three-pulse thermal ALD process for TaSi2 with TaCl5 first, SiCl4 second and H2 third on Si-terminated TaSi2(10-12), doses: 10 Pa for 2 s then 100 Pa for 10 s then 100 Pa for 10 s, with 5 s purges by a mean-field microkinetic model on rev-vdW-DF2 (worse than guessing on published processes) (remark: this model missed its lab check; some by-products' volatility is assumed; etching; that may be false, as this functional puts deposition too far uphill) → net Si growth per cycle (400 °C) -4.2 atoms/nm², net Ta growth per cycle (400 °C) -2.1 atoms/nm²
thermal ALD of TiSi2 on Si-terminated C49-TiSi2(021) (axes a < c < b) from TiCl4, then Si2Cl6, then H2, doses: 10 Pa for 2 s then 100 Pa for 10 s then 100 Pa for 10 s, with 5 s purges by a mean-field microkinetic model on r2SCAN+rVV10//rev-vdW-DF2 (worse than guessing on published processes) (remark: this model missed its lab check; etching; that may be false, as this functional puts deposition too far uphill) → net Si growth per cycle (400 °C) -0.67 atoms/nm², net Ti growth per cycle (400 °C) -0.34 atoms/nm²
thermal-mode ALD of WSi2, step 1 W(C6H6)2, step 2 SiH3Cl, on the Si-terminated tetragonal WSi2(112) growth surface, doses: 10 Pa for 2 s then 100 Pa for 10 s, with 5 s purges by a mean-field microkinetic model on rev-vdW-DF2 (worse than guessing on published processes) (remark: this model missed its lab check; the model has no sink for the precursor's carbon, so any that stays limits growth; some by-products' volatility is assumed; saturation is unsure, as dense layers rebuild the surface; no growth of WSi2, with solid SiC favoured; that may be false, as this functional puts deposition too far uphill; the lack of growth may be false, as a ligand can't leave in the model) → net Si growth per cycle (100 °C) 0.00 atoms/nm², net W growth per cycle (100 °C) 0.00 atoms/nm², net Si growth per cycle (200 °C) 0.00 atoms/nm², net W growth per cycle (200 °C) 0.00 atoms/nm²